Calculated properties

magnesium indium gallium oxide MgInGaO4 (space group Imma, no. 74), (110) slab | DFT-r2SCAN | ionization energy: 6.00 eV
sodium praseodymium telluride NaPrTe2 (space group Fd-3m, no. 227), (100) slab | the study of adsorption in HSE06+D4 (starting from r2SCAN+rVV10's structures) | CO adsorption energy (HSE06+D4): -0.50 eV
B20 RuGe | r2SCAN+rVV10 | elongation of the Wulff polyhedron: 1 | flatness of the crystal's equilibrium form: 1 | average surface energy γ_avg of the Wulff particle: 2.123 J m⁻² | formation energy E_f of 5 nm NPs: -0.050 eV per atom
zinc hafnium nitride ZnHf6N3 (space group P21/m, no. 11) | DFT-r2SCAN | magnetization M: 0.00 μB/atom